Calculated properties

crystal	space group	case	functional	remark	result
Zn3Sb2	Pn-3m	at 4.5 GPa	WC	doubtful	near-Fermi-level density of states (DOS, window half-width ≈ 0.2 eV) 0.261 states/eV per atom
ordered HfS<sub>1.5</sub>Se<sub>0.5</sub>	No. 8	-	vdW-DF-cx	-	theoretical bandgap 0.22 eV
Se2MoO9	Cmmm	-	GGA-PBE	-	mean atomic volume 13.6 Å^3/atom
CdGePAs	No. 160	under uniaxial strain of -3% in the [0001] direction, other dimensions fixed	r2SCAN meta-GGA	-	near-Fermi-level density of states (DOS, window half-width ≈ 0.2 eV) 0.299 states/eV per atom
VC	P-6m2	-2% biaxial strain in the (0001) plane	r2SCAN meta-GGA	-	softest optical mode frequency at q = 0 (negative if unstable) 515.1 cm-1
Mg<sub>3</sub>Mn<sub>9</sub>O<sub>16</sub>	No. 5	-	PBE+U	-	theoretical E<sub>g</sub> sampled on the k-grid (possibly larger than the full-zone gap, set to 0 when less than 0.1 eV) 1.41 eV
Sc<sub>2</sub>GaAlSe<sub>6</sub>	No. 146	-	MACE-MPA-0 (machine-learned potential)	-	elastic tensor component C<sub>44</sub> 22.96 GPa; Poisson's ratio (Hill) 0.263; polycrystalline longitudinal elastic wave velocity v<sub>l</sub> 4.223 km s⁻¹; aggregate shear-wave velocity V<sub>S</sub> 2.395 km s⁻¹; θ<sub>D</sub> from the mean sound velocity 276.3 K
wurtzite MgO	-	strained +1.5% in shear between [11-20] and [1-100]	rigid-ion Morse (force field)	-	ΔE vs. the undeformed cell 0.233 meV/atom; τ<sub>shear</sub> 0.413 GPa
LaPbAlNbO<sub>6</sub>	No. 216	-	MACE-MPA-0 (machine-learned potential)	-	bulk modulus B<sub>0</sub> 191 GPa
Sn	No. 225	uniaxial strain ε = -1.2% along [111]	RPBE+SOC	-	near-Fermi-level density of states (DOS, window half-width ≈ 0.2 eV) 0.524 states/eV per atom; Fermi velocity averaged over the Fermi surface 14.85 10⁵ m/s
HfSe2	-	sheet	r2SCAN meta-GGA	without LO-TO splitting	maximum zone-center phonon frequency (no LO-TO splitting) 231 cm-1
ordered ZnSe<sub>0.5</sub>Te<sub>0.5</sub>	No. 160	-	GGA-PBEsol	-	bulk modulus B<sub>0</sub> 57 GPa
Al3B3N4P2	Amm2	-	PBE+D3(BJ)	doubtful	heat of formation -0.49 eV atom⁻¹
HfZr<sub>2</sub>TiN<sub>4</sub>	No. 99	-	LAK	-	near-Fermi-level density of states (DOS, window half-width ≈ 0.2 eV) 0.367 states/eV per atom
LiNO3	#167	-	r2SCAN meta-GGA	doubtful	direction-averaged hole mass m<sub>h</sub> (harmonic mean) 3.690 m0
InGaAlSb<sub>3</sub>	No. 9	-	GGA-PBEsol	-	electron effective mass 0.02 m0
Sn4Ge3Si5	Cm	-	SevenNet-l3i5 (machine-learned potential)	-	softest optical mode frequency at q = 0 (negative if unstable) 39.88 cm-1
Sr2CdAlBi4	I-4m2	on the lattice of Sr2CdInBi4	GGA-PBEsol	-	theoretical bandgap 0.00 eV
Sb<sub>2</sub>OS<sub>2</sub>	-	free-standing 2D crystal, uniaxial strain ε<sub>yy</sub> = +2.4%, y in-plane and ⊥ shortest lattice vector	r2SCAN meta-GGA	-	E<sub>vac</sub> − E<sub>VBM</sub> 5.61 eV
PbTi<sub>2</sub>SnO<sub>6</sub>	No. 99	under biaxial strain of +1.5% in the (110) plane	HSEsol	-	theoretical E<sub>g</sub>^dir 2.899 eV
Zr<sub>2</sub>OsCo<sub>3</sub>	No. 166	-	GGA-PBE	-	net magnetic moment μ 0.18 μB/atom
Hf<sub>2</sub>NbO<sub>6</sub>	No. 164	under biaxial strain of -1.5% in the (0001) plane	GGA-PBEsol	-	mean atomic volume 10.3 Å^3/atom
Li<sub>2</sub>CdZnF<sub>6</sub>	No. 146	uniaxial strain ε = +0.8% along [11-20]	GLLB-SC	-	theoretical E<sub>g</sub>^dir 7.330 eV
HfPtS4	P2/m	+2% biaxial strain in the (100) plane, other dimensions held	vdW-DF-C09	without LO-TO splitting	maximum zone-center phonon frequency (no LO-TO splitting) 340 cm-1